DFT results

formula & space group & case & functional & remark & result \\
\hline
Al & Fm-3m, No. 225 & Hf_Al at the 60° 1/2⟨110⟩ dislocation, Burgers vector b = 1/2⟨110⟩, ξ = ⟨110⟩, glide on (111), linear defect density of 1 per 8.5 Å & r2SCAN on PBEsol geometries & this method missed its lab check & binding energy to the dislocation (positive if they attract) 0.27 eV \\
third transition state in the aqueous cleavage of the Si-N bond of Si(OSiH3)2(OH)-NHSiH3 (a cluster model of silicon oxynitride) by HF & - & 3 further explicit waters, etchant at 1 mol/L, associative path; at this point: Si-N breaks & ωB97M-V/SMD//B3LYP-D4 & - & Si-N Wiberg bond order (bond to the leaving group) 0.16; intrinsic atomic orbital charge on the central Si 1.95 e; intrinsic atomic orbital charge on the leaving N -0.99 e \\